Simulation summary

Task: estimate the rev-vdW-DF2 result for monoclinic Rh<sub>7</sub>Pt<sub>2</sub> (C2/m, monoclinic).
Answer: formation enthalpy -0.02 eV per atom